Task: estimate the HISS result for an N vacancy with added F near the interface of h-BN on monolayer MoS2 (1.8 Å into the h-BN from interface 1) (remark: one site in one model; shallow levels aren't counted; includes a wider rearrangement of the stack; its depth differs with its charge).
Answer: stable charge q (EF at the ML MoS2 VBM) 2 e and energetically favored charge state for a Fermi energy at the bottom of the conduction band of single-layer MoS2 0.00 e

Q: What does HSE06 give for Li on Ga's site next to interstitial Be in wurtzite GaN in P63mc (charge +1, spin 1/2, about Cs symmetry, nucleus: Ga with 4 N at 1.89 to 2.03 Å and 1 Li at 2.28 Å, 2.03 Å from the atom with the most spin)?
A: The ⁶⁹Ga quadrupole coupling constant is 37.0 MHz, the quadrupole asymmetry parameter is 0.78, the atomic spin population (Voronoi partitioning) is 0.000 electrons, the s-orbital spin population in the atom's PAW sphere is -0.005 electrons, the integrated p spin density inside the atomic PAW sphere is -0.004 electrons and the d-orbital spin population in the atom's PAW sphere is 0.009 electrons.

Task: estimate the B2GP-PLYP-D3(BJ)//ωB97X-D3(BJ) result for the gas-phase dissociative electron attachment e⁻ + MnCp(CO)(CNMe) → Mn(CO)(CNMe)⁻ + Cp (CNMe: methyl isocyanide) (remark: not checked against measurements; a ground state's spin is unsure; spin-contaminated).
Answer: thermochemical threshold at 0 K 3.29 eV

Task: estimate the r²SCAN on r²SCAN+rVV10 geometries result for the reaction B-N + HBr → B-Br + H-N of one molecule with one B-N bond in amorphous SiBCN network in which 8% of the atoms are hydrogen (simulation cell Si28B24N54C8H10) (at one 1.44 Å bond picked as typical, with the attacked B bonded to 2 N and 1 C, and the leaving N to 2 B and 1 Si at angles of 98° and 129° to the bond) (remark: barely checked against measurements; the glass is a bond-switching model; this glass's gap and easiest reactions may be those of defects; probably about 0.2 eV too low, to judge by coupled cluster on molecules; the attacked bond doesn't fully break).
Answer: TS energy (relative to the isolated molecule and bare glass) 2.85 eV and energy barrier relative to the most stable pre-reaction complex at the bond 0.23 eV

Q: What does r²SCAN molecular dynamics give for the recoil ejection of O from the surface of hydroxylated anatase TiO2(001), with 4.7 terminal OH per nm² (kick along the outward normal to the O atom, which has 2 O-Ti bonds to the surface and lies 1.62 Å below the highest atom, 1.28 nm² cell at 0 K, one trajectory after a recoil of 10.4 eV)?
A: The O restoring force (t = 4.92 fs) is 5.08 eV/Å, the O restoring force (t = 10.56 fs) is 6.20 eV/Å, the O restoring force (t = 16.55 fs) is 3.94 eV/Å, the O restoring force (t = 25.43 fs) is 2.20 eV/Å, the O restoring force (t = 37.43 fs) is 1.23 eV/Å and the O restoring force (t = 52.43 fs) is 0.53 eV/Å.

Task: estimate the rev-vdW-DF2 result for the reaction TiCpCl3* → Ti(cyclo[CCHCHCHCH])Cl3* + H* on Al-terminated γ-TiAl(110) precovered with 7.3 CH3 per nm² (1.37 nm² cell) (remark: this method missed its lab check on clean surfaces' barriers; the surface itself rearranges; the layer rearranges into a lower form than its reference; the barrier may be too high, as the path starts above the reactants' lowest state; counts from the reactant's rearranged layer; the top may be too high, as its layer is in a higher form than the reactant's; a lower path, on which other bonds change too, may exist).
Answer: forward activation barrier from the adsorbed reactant 2.62 eV

Q: What does r²SCAN+rVV10 on r²SCAN geometries give for an extra Ru atom in porous organosilicate glass (SiCOH) with two methyl groups to three Si (charge +1, mean over cells) (remark: not checked against measurements; the glass is a bond-switching model)?
A: The diffusion barrier for 10 Å of travel starting at the global-minimum site is 0.83 eV.

Task: estimate the PBEsol result for the band of the antisymmetric deformation of CH3 bonded to N (4 modes per cell) at the reacting site after the step SiMe3(NMe2) → SiMe3* + NMe2* on adsorbate-free Al(111) (1.1 nm² cell) (remark: not checked against measurements; the product may have lower forms).
Answer: surface-normal component of the infrared intensity per cell 3.3 km/mol

Task: estimate the RPBE//rev-vdW-DF2 result for the reaction Si3H8* → SiH3SiH2SiH2* + H* on Ru/Si-terminated CsCl-type RuSi(110) precovered with 12.3 O per nm² (0.97 nm² cell) (remark: the layer has a lower arrangement that the search missed; the surface itself rearranges; counts from the reactant's rearranged layer; the search may have missed a lower arrangement of the layer; may include a further rebuilding of the surface; any barrier to entering the layer is left out).
Answer: transition-state energy relative to the gas-phase reactant 1.45 eV

Task: estimate the HSE06 result for Na on Mg's site in MgZnSe2 in P-4m2 (an ordered alloy) (remark: the host's gap may be too narrow; not checked against measurements).
Answer: (1+/1-) thermodynamic transition level above the valence band edge 0.50 eV and (1+/1-) thermodynamic transition level below the conduction band edge 2.44 eV

Q: What does r2SCAN give for the point defect Ca_Ge in zinc blende Ge0.5Si0.5?
A: The number of unpaired electrons (q = +1) is 1 and the local magnetic moment on the Ca atom in charge state +1, within its PAW sphere is 0.06 μB.

Task: estimate the r²SCAN ΔSCF on r²SCAN+rVV10 geometries result for a surface Pd atom (bonded to 9 Pd, and to N of the adsorbate; 0.1 Å above the adsorbate-free surface's top heavy atom; one of 4 alike) beside the adsorbed product of the step N2H4 → NH2* + NH2* (N2H4 dissociates at its N-N bond) on adsorbate-free Pd(111) (coverage 0.95 per nm²) (remark: the product may have lower forms).
Answer: Pd 3d5/2 core-level binding energy (CLBE, Fermi-level reference, aligned to one measured peak) 335.56 eV, Pd 3d5/2 chemical shift referenced to the substrate's own Pd 3d5/2 line 0.48 eV, Pd 3d5/2 BE shift from the substrate line (initial-state part only) 0.36 eV and final-state (screening) contribution to the Pd 3d5/2 binding energy shift from the substrate line 0.12 eV

Task: estimate the rev-vdW-DF2//r²SCAN+rVV10 result for OH-terminated amorphous Ta2O5 (restructured, HCl uptake of 3.1 molecules nm⁻²) (1.27 nm² cell) (remark: one patch of a glass that a learned potential made; the starting surface has a lower form).
Answer: ΔE_vac vs. the unmodified surface (referenced to the potential deep in the slab) 1.09 eV

Q: What does G0W0@ωB97X-D3(BJ)//ωB97X-D3(BJ) give for gaseous As(NH2)(NHtBu)2 (name: aminobis(tert-butylamino)arsine)?
A: The electron binding energy of occupied level 1, numbered downward from the highest with degenerate levels taken together is 7.8 eV, the electron binding energy of occupied level 2, numbered downward from the highest with degenerate levels taken together is 9.0 eV, the electron binding energy of occupied level 3, numbered downward from the highest with degenerate levels taken together is 9.9 eV, the electron binding energy of occupied level 4, numbered downward from the highest with degenerate levels taken together is 10.3 eV, the electron binding energy of occupied level 5, numbered downward from the highest with degenerate levels taken together is 11.5 eV and the electron binding energy of occupied level 6, numbered downward from the highest with degenerate levels taken together is 12.0 eV.

Task: estimate the HISS result for H_O (one H on an O site) in amorphous In-Sn-Zn oxide with In:Sn:Zn = 3:1:2 (mean over sites) (remark: a learned potential made the glass; not checked against measurements; only 6 of 12 sites gave a value; in r2SCAN it would probably ionise first at some sites).
Answer: lowest barrier for a single H hop between metal atoms, charge state +1 1.39 eV

Q: What does PBEsol on rescaled r²SCAN geometries give for an extra O atom in amorphous Cu50Zr50 (mean over cells, without zero-point energy) (remark: not checked against measurements; a site's energy may be too low, if the glass itself settled; a most stable site has a host atom moved to another place, and a lower one may have been missed; a learned potential made the glass)?
A: The incorporation energy per atom at the most stable site (triplet O2 gas reference) is -5.69 eV.

Q: What does PBEsol give for N substitution for O at the (110) twin boundary in m-HfO2 (charge -1, one solute atom per 1.15 nm²) (remark: not checked against measurements; no finite-size charge correction)?
A: The segregation energy at the most stable site, relative to a substitutional site in bulk HfO2 (negative = favorable segregation) is -0.08 eV.

Task: estimate the HSE06 + one-dimensional multiphonon theory result for the point defect Pt_Si in β-silicon carbide (net spin 0 μB at charge +2 and 1 μB at charge +1) (remark: the same atoms are lower as another defect; the carrier changes its orbital on the way; such values missed their lab check badly, and real capture can be far faster).
Answer: direct NMP hole capture cross section, 300 K, charge state +1 6.1e-19 cm², direct NMP hole capture cross section, 150 K, charge state +1 1.1e-19 cm², direct NMP hole capture cross section, 450 K, charge state +1 1.7e-18 cm², hole trapping coefficient at room temperature via direct multiphonon emission, trap charge state +1 prior to capture 5.4e-12 cm³/s and activation energy of the hole capture cross section near 300 K for charge state +1 0.06 eV

Task: estimate the rev-vdW-DF2 result for an adsorbed Mn4 cluster on the basal plane of monolayer 1T-HfS2 (lowest form found, unreacted with the surface) (remark: the same calculation in r2SCAN+rVV10 missed its lab check; the flat form isn't level).
Answer: energy per atom to break the cluster up completely into isolated adatoms on the surface -0.36 eV, single-atom removal energy, referenced to an isolated adatom on the surface -0.78 eV, binding energy per atom relative to free atoms (positive = bound) 2.31 eV and reaction energy for dissociation into adsorbed fragments of 2 and 2 atoms -0.24 eV

Task: estimate the r2SCAN result for the neutral point defect Vac_Si in zirconium disilicide in Cmcm (remark: not checked against measurements).
Answer: E_form vs. elemental bulk Si 0.79 eV

Q: What does HSE06 on r²SCAN geometries give for a Zn atom (neighbours O at 1.93, 1.95, 1.97 and 2.07 Å; nearest metal Zn at 2.71 Å; 3.67 Å from the defect) at an O vacancy holding one H (charge 0; as H on metal; the missing O was bonded to 4 Zn; nearest metals Zn at 1.8 Å, Zn at 1.9 Å, Zn at 2.1 Å, Zn at 2.4 Å and Zn at 3.6 Å) in amorphous oxide of Ga and Zn in the atomic ratio 1:5 (remark: a learned potential made the glass; this form is never the stable one in HSE06)?
A: The s-orbital spin population in the atom's PAW sphere is 0.003 electrons, the p component of the local spin magnetization in the PAW sphere is 0.002 electrons and the d-projected spin population within the atomic PAW sphere is 0.000 electrons.

Q: What does rev-vdW-DF2 give for the reaction CH3OH* → CH2OH* + H* on Ir(111) precovered with 7.8 Cl per nm² (1.03 nm² cell) (remark: this method missed its lab check on clean surfaces' barriers; the barrier may be too high, as the path starts above the reactants' lowest state; the layer rearranges into a higher form than its reference, and a lower one may exist; the search may have missed a lower arrangement of the layer)?
A: The transition-state energy relative to the gas-phase reactant is 0.47 eV and the change in transition-state energy from the clean surface, with both energies relative to the gas is 0.46 eV.

Q: What does PBEsol (partly with r²SCAN force constants) + T-matrix and Boltzmann transport give for the point defect Mg_i in aluminum antimonide (charge +2, no free-carrier scattering, 1e20 defects/cm³) (remark: the same calculation in r2SCAN missed its lab check on dopants that give free carriers; the defect's scattering is probably a little low)?
A: The mode-averaged phonon-defect scattering rate at ν = 0.5 THz is 0.018 ns⁻¹, the mode-averaged phonon-defect scattering rate at ν = 1 THz is 0.60 ns⁻¹, the mode-averaged phonon-defect scattering rate at ν = 1.5 THz is 13 ns⁻¹, the mode-averaged phonon-defect scattering rate at ν = 2 THz is 56 ns⁻¹ and the mode-averaged phonon-defect scattering rate at ν = 3 THz is 60 ns⁻¹.

Task: estimate the r2SCAN result for a vanadium dopant on a zirconium site in monoclinic zirconia in P2_1/c (net spin 0 μB at charge +1 and 1 μB at charge 0) (remark: such energies were too low in their lab check).
Answer: vertical emission energy for radiative capture of an electron by the defect in charge state +1 1.55 eV and vertical electron photoionization energy of the defect in charge state 0 3.52 eV

Q: What does PBEsol on r²SCAN geometries give for one impact of a neutral 25 eV Kr atom on (100) surface of silicon, initially bare with p(2×2) buckled dimers, after addition of 10.2 chlorine atoms per square nanometer (incident along the normal, aimed at a point 0.1 Å from the highest Si atom, on a line that passes 1.85 Å from Cl 1.0 Å above the top and 0.10 Å from Si at the top, slab at 0 K) (remark: not checked against measurements; a longer run might end differently; one trajectory, not a mean)?
A: The reaction energy for initial slab + free projectile → relaxed slab + outgoing species at rest is 3.79 eV.

Q: What does ωB97M-V/SMD//B3LYP-D4 with no outer waters give for the aqueous [MoO2(C6H4O2)2]²⁻ ion (distorted octahedral, singlet, ligand bound by 4 phenolic O; ligand, in any protonation state: catecholate)?
A: The lowest Wiberg bond order from Mo to the ligand's phenolic O is 0.38, the highest Wiberg bond order from Mo to the ligand's phenolic O is 0.60 and the Mo–O(oxo) Wiberg bond order is 1.60.

Q: What does RPBE on r²SCAN geometries give for the point defect Sn_Al in vanadium aluminum carbide in P6_3/mmc (remark: not checked against measurements)?
A: The dissolution energy of Sn with elemental bulk Sn and Al as reference states is 0.61 eV.

Q: What does r2SCAN give for a Ga atom (bonded to 4 O; to 5 O without the defect; 3.82 Å from the defect) at an O vacancy (charge 0; the missing O was bonded to 1 In, 1 Ga and 2 Zn; nearest metals Ga at 1.3 Å, Zn at 1.8 Å, Zn at 1.9 Å, In at 2.4 Å and In at 3.3 Å) in amorphous In-Ga-Zn oxide (In:Ga:Zn = 2:3:1) (remark: not checked against measurements; a learned potential made the glass; with the core hole its sign may differ)?
A: The initial-state contribution to the Ga 1s binding energy shift from the average over Ga atoms in the defect-free film is -0.07 eV and the initial-state Ga 1s core-level shift (CLS) from the same atom's binding energy in the pristine structure is -0.10 eV.

Task: estimate the RPBE result for the •Si≡C3 defect near the SiO2/4H-SiC(1-100) interface (0.2 Å into the 4H-SiC from interface 1, total charge 0, reaction: Si• + HF → Si-F + H) (remark: one path at one site in one model; the released atom ends up bonded, not free; the products have a lower arrangement; not checked against measurements).
Answer: ΔE_rxn 0.15 eV

Q: What does HSE06 on r²SCAN+rVV10 geometries give for wurtzite GaN alloyed with Mg and Sn at 4.17% and 4.17% of the cation sites, respectively (stress-free, one quasi-random Ga44Mg2Sn2N48 cell, lowest unconstrained path found for polarization reversal in 48 formula units) (remark: not checked against measurements)?
A: The polarization switching barrier is 104.3 meV per formula unit.

Q: What does PBEsol on r²SCAN geometries give for interstitially incorporated Sn in amorphous ZrB2 (relaxed from the largest voids, mean over sites) (remark: the same calculation in r2SCAN missed its lab check; a learned potential made the glass; other atoms move most in some hops; single hops understate the barrier to diffusion)?
A: The minimum single-hop barrier is 3.32 eV and the saddle-point energy of the lowest-barrier hop relative to bulk Sn is 5.00 eV.

Q: What does DD-PBE0 on HSE06 geometries give for the point defect Mo_i in corundum (alumina) (charge +1, spin 1/2, about Ci symmetry, nucleus: O with 4 Al at 1.87 to 2.11 Å and 1 Mo at 2.14 Å, 2.14 Å from the atom with the most spin, mean of 2 alike)?
A: The isotropic hyperfine interaction with the oxygen-17 nucleus is -0.22 MHz, the electron–nuclear dipolar coupling constant T for ¹⁷O (A∥ = A_iso + 2T) is -2.48 MHz, the ¹⁷O NQCC is 1.71 MHz and the atomic spin population (Voronoi partitioning) is 0.018 electrons.